First-principles data

Compound  Symmetry  Method  Remark  Result
CaLaCuSe2S  Cmcm  r²SCAN  has imaginary modes  most negative phonon frequency -27 cm-1; high-frequency edge of the phonon DOS 268 cm-1; zone-center wavenumber νLO of the highest longitudinal mode 268 cm-1
tetragonal Ba₂SrMoO₆  I4/m, tetragonal  r²SCAN  has imaginary modes  most negative phonon frequency -23 cm-1; high-frequency edge of the phonon DOS 785 cm-1
tetragonal Ba₂LaUO₆  I4/m, tetragonal  r2SCAN+U  has imaginary modes  most negative phonon frequency -89 cm-1; high-frequency edge of the phonon DOS 720 cm-1
cubic Ba₂BiInO₆  Fm3̄m, cubic  r²SCAN  has imaginary modes  most negative phonon frequency -106 cm-1
AgCu3S2  Ibam  r²SCAN  has imaginary modes  most negative phonon frequency -33 cm-1; high-frequency edge of the phonon DOS 431 cm-1
monoclinic Co₂Nb₂O₇  C2/m, monoclinic  r2SCAN+U  has imaginary modes  most negative phonon frequency -110 cm-1; high-frequency edge of the phonon DOS 982 cm-1; zone-center wavenumber νLO of the highest longitudinal mode 981 cm-1
Fe3O2F2  Pmma  r2SCAN+U  has imaginary modes  most negative phonon frequency -394 cm-1; high-frequency edge of the phonon DOS 648 cm-1; zone-center wavenumber νLO of the highest longitudinal mode 644 cm-1
cubic GaTaF₆  Fm3̄m, cubic  r²SCAN  has imaginary modes  most negative phonon frequency -34 cm-1; high-frequency edge of the phonon DOS 687 cm-1
monoclinic SrNi₂(PO₄)₂·2H₂O  C2/m, monoclinic  r2SCAN+U  has imaginary modes  most negative phonon frequency -364 cm-1; high-frequency edge of the phonon DOS 3714 cm-1; zone-center wavenumber νLO of the highest longitudinal mode 3714 cm-1
Tl2MoCl6  I4/mmm  r2SCAN+U+rVV10  has imaginary modes  most negative phonon frequency -28 cm-1; high-frequency edge of the phonon DOS 363 cm-1; zone-center wavenumber νLO of the highest longitudinal mode 360 cm-1
monoclinic GeVO₂  C2/m, monoclinic  r2SCAN+U  has imaginary modes  most negative phonon frequency -174 cm-1
orthorhombic NiPd₃O₆  Cmmm, orthorhombic  r2SCAN+U  has imaginary modes  most negative phonon frequency -87 cm-1
monoclinic In₅GaS₆  P2₁/m, monoclinic  r²SCAN  has imaginary modes  most negative phonon frequency -18 cm-1; high-frequency edge of the phonon DOS 345 cm-1
monoclinic AsSe₂  C2/m, monoclinic  r2SCAN+rVV10  has imaginary modes  most negative phonon frequency -78 cm-1; high-frequency edge of the phonon DOS 291 cm-1; zone-center wavenumber νLO of the highest longitudinal mode 287 cm-1
monoclinic CaSn(AsO₄)₂  C2/m, monoclinic  r²SCAN  has imaginary modes  most negative phonon frequency -38 cm-1; high-frequency edge of the phonon DOS 961 cm-1; zone-center wavenumber νLO of the highest longitudinal mode 961 cm-1
ZnNi2TeO6  Pnnm  r2SCAN+U  has imaginary modes  most negative phonon frequency -131 cm-1; high-frequency edge of the phonon DOS 871 cm-1; zone-center wavenumber νLO of the highest longitudinal mode 871 cm-1